Q: What does rev-vdW-DF2 give for BiCdO2Cl in P4mm?
A: The depth of the freestanding layer's conduction band minimum below the vacuum level is 5.55 eV.